When the third intermediate in the aqueous cleavage of the Si-O bond of SiF3-OAl(OH)3⁻ (a cluster model of a silicate of Al) by water (3 further explicit waters, in pure water, associative path; at this point: adduct) is calculated with ωB97M-V/SMD//B3LYP-D4, the Si-O Wiberg bond order (bond to the leaving group) is 0.58, the intrinsic atomic orbital charge on the central Si is 2.02 e and the intrinsic atomic orbital charge on the leaving O is -0.88 e.
When an O atom (bonded to 1 In and 3 Zn; 3.70 Å from the defect) at interstitial H (charge -1; as a hydroxyl; nearest metals Zn at 2.5 Å, In at 2.6 Å, In at 2.6 Å, In at 2.7 Å and In at 3.1 Å) in amorphous In-Zn oxide (In:Zn = 5:1) is calculated with HSE06 on r2SCAN geometries (remark: such values missed their lab check; a learned potential made the glass; it may ionize in a larger cell; metals trap two of the electrons, and in HSE06 such forms are almost never as stable as charge +1; includes a lasting rearrangement of the glass), the quadrupole coupling C_Q of ¹⁷O is -1.52 MHz.
When interstitial Ag (Ag_i) diffusion in m-ZrO2 (path: the lowest for long-range travel, charge +2) is calculated with hybrid DFT (HSE06) (remark: a rival form or path lies close; the supercell may bias an open shell's anisotropy; not checked against measurements), the lowest principal value of the saddle's elastic dipole less the ground state's orientation average (positive if it expands the crystal) is 9.9 eV, the middle principal value of the saddle's elastic dipole less the ground state's orientation average (positive if it expands the crystal) is 11.6 eV and the highest principal value of the saddle's elastic dipole less the ground state's orientation average (positive if it expands the crystal) is 21.7 eV.
When O_i point defect near the interface of a-HfO2 on a-InGaZn4O7 (0.1 Å into the amorphous HfO2 from interface 2, bonded to 1 O at charge +2, bonded to 2 Hf + 1 In at charge -2) is calculated with hybrid DFT (HSE06) (remark: one site in one model), the net spin moment (charge state +2) is 2 μB, the length of the O atom's shortest bond, to O (charge state +2) is 1.195 Å, the intrinsic atomic orbital (IAO) charge of the O atom (charge state +2) is 0.11 e and the largest Hirshfeld spin of one atom, on O (charge state +2) is 0.99 μB.
We ran rev-vdW-DF2//r2SCAN+rVV10 on the reaction SiH2Cl2 → SiH2Cl* + Cl* (dissociative adsorption) on bare Cu(110) (1.08 nm² cell) (remark: not checked against measurements; other bonds change too) and found that its reaction energy (from the separated reactants to the product) is -1.71 eV.
When an Se atom replacing the N of an N dangling bond backed by two Si, near the Si3N4 interface on polar GaN faces (5.4 Å into the amorphous Si3N4 from interface 1, the Ga face, (0001), of GaN against Si3N4) is calculated with HISS (remark: one site in one model; not checked against measurements), the passivation reaction energy (negative if exothermic) exchanging atoms with trigonal Se and N2 molecules (Fermi level at mid-gap of GaN) is 0.30 eV.
When an O atom (bonded to 3 In and 1 Zn; to 2 In and 1 Zn without the defect; 3.61 Å from the defect) at an O vacancy holding two H (charge +2; as one H on metal and a hydroxyl; the missing O was bonded to 2 In and 2 Zn; nearest metals Zn at 2.2 Å, In at 2.2 Å, Zn at 2.3 Å, In at 2.6 Å and In at 2.9 Å) in In-Zn-O in the amorphous phase (In:Zn at. ratio 2:1) is calculated with DFT (r2SCAN) (remark: not checked against measurements; a learned potential made the glass; includes a lasting rearrangement of the glass; without the cell's charged background, about 0.2 eV higher per unit of positive charge; with the core hole its sign may differ), the initial-state O 1s binding-energy shift (relative to its element's mean in the defect-free film) is 0.15 eV and the initial-state O 1s binding-energy shift (relative to the same atom without the defect) is 0.27 eV.
When adsorbed cyclo[C(CH3)(SiCl)CHCHCHCH] → adsorbed methylcyclopentadienyl + adsorbed SiCl on ZrSi2(021), Si-terminated, axes c < a < b is calculated with optB88-vdW//rev-vdW-DF2 (remark: the same calculation in rev-vdW-DF2 missed its lab check), the activation barrier from the adsorbed reactant is 0.21 eV.
We ran PBEsol on HSE06 geometries on a substitutional Au impurity paired with Cr at an interstitial site in Si (charge -1, spin 2, about Cs symmetry, nucleus: Si with 4 Si at 2.31 to 2.36 Å, 4.8 Å from the atom with the most spin, mean of 2 alike) (remark: not a gapped ground state in this method; sensitive to the k-mesh) and found that its net spin on the atom (in its Voronoi cell) is 0.032 electrons.
We ran hybrid DFT (HSE06) on a Ta atom occupying a Hf lattice site in orthorhombic hafnium oxide (HfO2) [Pca21, orthorhombic] (charge 0, spin 1/2, about C1 symmetry, nucleus: Hf with 7 O at 2.04 to 2.25 Å, 3.52 Å from the atom with the most spin) (remark: the electron may be partly the host's own) and found that its net spin on the atom (in its Voronoi cell) is 0.002 electrons and its net d spin on the atom (in its PAW sphere) is 0.001 electrons.
When Se-doped InN (P63mc, 6.25% of N sites substituted, 2.0×10²¹ cm⁻³) (periodic array of neutral dopants, at the undoped r2SCAN lattice, no spin-orbit coupling) is calculated with TASK on r2SCAN geometries (remark: the same calculation in HSE06 missed its lab check), the calculated change in the band gap on doping (between the host-like band edges) is -0.053 eV.
When Pt_2 cluster on the clean TiC(100) surface (unreacted with the surface) is calculated with RPBE (remark: the same calculation in r2SCAN+rVV10 missed its lab check), the energy of the heaped or upright form less the flat-lying form is 1.79 eV.
When an O atom (neighbours In at 2.04 Å (which has 6 O), In at 2.08 Å (6 O), In at 2.19 Å (6 O)) in amorphous phase of In-Ga-Zn-O with 3:1:2 cation stoichiometry (defect-free, quenched sample 7, 1 eV broadening, energy scale calibrated to ZnO's measured peak) is calculated with r2SCAN with half a core hole (remark: such values missed their lab check; a learned potential made the glass), the onset of the O K-edge absorption (where the cross-section reaches 0.25 Mb) is 531.31 eV, the centroid of the O K-edge absorption (over 528 to 548 eV) is 538.35 eV, the peak energy of the O K-edge absorption (1st of 2 peaks) is 533.7 eV and the peak energy of the O K-edge absorption (2nd of 2 peaks) is 537.3 eV.
When an ordered monolayer of the phosphonic acid C7H9O3P (R-PO(OH)2 → RPO3H* + H*, R = benzyl, H* on a surface anion) on clean (001) surface of monoclinic WO3 (3.69 molecules per nm², 2 per cell) is calculated with BEEF-vdW on rev-vdW-DF2 geometries (remark: not checked against measurements; protons moved, so the layer isn't quite the equation's product), the reaction energy per molecule (from the uncoated surface and the gas, negative if favourable) is -1.72 eV.
When the reaction Ru(chd)(CO)3* → Ru(cyclo[CH2CHCHCHCHCH])(CO)3* + H* on Al-terminated RuAl(100) precovered with 22.3 Ru per nm² (1.61 nm² cell, chd: 1,3-cyclohexadiene) is calculated with rev-vdW-DF2 (remark: the program warned about an electronic state; the layer rearranges into a higher form than its reference, and a lower one may exist; the search may have missed a lower arrangement of the layer; further bonds break past the saddle), the C-H distance in the transition state (breaking bond) is 1.37 Å, the magnitude of the transition state's imaginary frequency (rigid slab) is 401 cm-1, the net Bader charge on the adsorbate in the transition state is -1.93 e and the zero-point correction to the forward barrier is -0.14 eV.
We ran ωB97M-V/SMD//B3LYP-D4 on the aqueous-phase attack of the H2F3⁻ ion that cleaves the Si–N bond of Si(NH2)2(OH)-N(SiH3)2 (a cluster representing silicon nitride) (3 further explicit waters, etchant at 1 mol/L, associative path) (remark: this method missed its lab check; the vibrations don't confirm a saddle) and found that its electronic energy of the third transition state relative to the separated reactants (Si-F forms) is -114.7 kJ/mol.
We ran PBE0-D3(BJ)/SMD//B3LYP-D4 on the aqueous oxidation of the Si-Si bond of SiHF2-SiH3 (a cluster model of silicon) by H2O2 with F⁻ (3 further explicit waters, etchant at 1 mol/L, its parts already together, multistep oxidation) (remark: this method missed its lab check) and found that its Gibbs energy of the reactant complex relative to the separated reactants (25 °C) is 20.9 kJ/mol, its Gibbs energy of the first intermediate relative to the separated reactants (adduct, 25 °C) is 8.6 kJ/mol, its Gibbs energy of the second transition state relative to the separated reactants (3 H transfers, 25 °C) is 26.5 kJ/mol, its Gibbs energy of the second intermediate relative to the separated reactants (adduct, 25 °C) is 3.4 kJ/mol, its Gibbs energy of the third transition state relative to the separated reactants (Si-O forms, Si-Si breaks, O-O breaks and 3 H transfers, 25 °C) is 29.7 kJ/mol and its Gibbs energy of the product complex relative to the separated reactants (25 °C) is -539.3 kJ/mol.
When an Y atom occupying an Al lattice site paired with an Y atom occupying an Al lattice site in alpha-Al2O3 (charge +2, spin 1, about C1 symmetry, nucleus: O with 3 Al at 1.85 to 1.90 Å and 1 Y at 2.15 Å, 2.28 Å from the atom with the most spin) is calculated with hybrid DFT (HSE06), the isotropic ¹⁷O hyperfine coupling a is -16.0 MHz, the axial ¹⁷O hyperfine coupling b (A∥ = a + 2b) is -13.2 MHz, the quadrupole coupling eQVzz/h of ¹⁷O is -2.08 MHz, the field-gradient asymmetry η is 0.70, the net spin on the atom (in its Voronoi cell) is 0.150 electrons and the net s spin on the atom (in its PAW sphere) is 0.005 electrons.
When the etch step (*O)3Si(NH2) + HF(g) + H2O(g) → (*O)3SiF + H2O(g) + NH3(g) (HF replacing NH2, with H2O as the proton's relay) on α-cristobalite SiO2(101) at a single-silanol coverage of 4.9 groups/nm² (1.63 nm² cell) is calculated with HSE06-D3(BJ)//r2SCAN+rVV10 (remark: r2SCAN+rVV10 missed its lab check on barriers; a higher saddle may lie on the way; a proton is already shared or passed in the adsorbed state; other bonds change too), the activation barrier (from the adsorbed state) is 0.87 eV.
When HCOOH adsorbed on the (211) face of iridium with an existing adlayer of 1.6 EtCp/nm² (1.82 nm² cell) is calculated with optB88-vdW//rev-vdW-DF2 (remark: the same calculation in rev-vdW-DF2 missed its lab check on clean surfaces), the adsorption energy (negative if bound) is -1.12 eV.
We ran RPBE + transition-state theory with a kT/h prefactor on a regular aluminum–oxygen bond near the interface of amorphous Al2O3 on SnO(001) (0.4 Å into the amorphous Al2O3 from interface 1, total charge 0, reaction: Al-O + H2O → Al-OH + H-O) (remark: one path at one site in one model; may include a change elsewhere in the stack; not checked against measurements) and found that its log10 of the zero-point-corrected forward rate per second (at 125 °C) is 9.5, its log10 of the zero-point-corrected forward rate per second (at 400 °C) is 11.1, its log10 of the zero-point-corrected reverse rate per second (at 125 °C) is 9.1 and its log10 of the zero-point-corrected reverse rate per second (at 400 °C) is 10.9.
We ran DFT (r2SCAN) on an O atom (bonded to 1 Ga and 2 Zn; 2.84 Å from the defect) at an O vacancy holding one H (charge +1; as H on metal; the missing O was bonded to 2 Ga and 1 Zn; nearest metals Ga at 2.1 Å, Zn at 2.3 Å, Ga at 2.4 Å, Ga at 3.0 Å and Zn at 3.2 Å) in Ga-Zn-O in the amorphous phase (Ga:Zn at. ratio 1:2) (remark: not checked against measurements; a learned potential made the glass; includes a lasting rearrangement of the glass; without the cell's charged background, about 0.2 eV higher per unit of positive charge; with the core hole its sign may differ) and found that its initial-state O 1s binding-energy shift (relative to its element's mean in the defect-free film) is -0.37 eV and its initial-state O 1s binding-energy shift (relative to the same atom without the defect) is -0.19 eV.
When an O atom (bonded to 1 In, 1 Ga and 2 Zn; 3.35 Å from the defect) at an O vacancy with one H 2.4 Å away (charge -1; as H on metal; the missing O was bonded to 2 In, 1 Ga and 1 Zn; the metals nearest to the vacant site are In at 1.7 Å, Ga at 1.9 Å, Zn at 2.3 Å, In at 2.6 Å and Zn at 3.4 Å) in amorphous phase of In-Ga-Zn-O with 1:3:6 cation stoichiometry is calculated with HSE06 on r2SCAN geometries (remark: such values missed their lab check; a learned potential made the glass; it may ionize in a larger cell; metals trap two of the electrons, and in HSE06 such forms are almost never as stable as charge +1; the sign means little, as η is near 1), the quadrupole coupling C_Q of ¹⁷O is -1.96 MHz.
When Sc on V's site in V2AlC [P63/mmc] is calculated with DFT (r2SCAN), the magnetic moment of Sc is 0 μB, the relaxation volume is 8.2 Å³, the shortest Sc-C distance is 2.17 Å and the shortest Sc-Al distance is 2.73 Å.